dissociation of H from adsorbed BH2OC(CF3)(CHC(CF3)(O)), leaving BHOC(CF3)(CHC(CF3)(O))* with H* also adsorbed, at Rh(100) by rev-vdW-DF2 (remark: not checked against measurements; a lower, chelated state may have been missed) -> surface reaction energy ΔE, each adsorbate in its own cell -0.49 eV
N2O(ads) → NO(ads) + N(ads) on acetylacetonate-covered Mo(110) (2.3 ligands/nm²), 1.75 nm² cell, acac: acetylacetonate by r²SCAN+rVV10//rev-vdW-DF2 (remark: not checked against measurements; the layer rearranges into a higher form than its reference, and a lower one may exist; an adsorbed state may be short-lived; it may split as it lands; the layer has a lower arrangement that the search missed) -> surface reaction energy ΔE, each adsorbate in its own cell -2.12 eV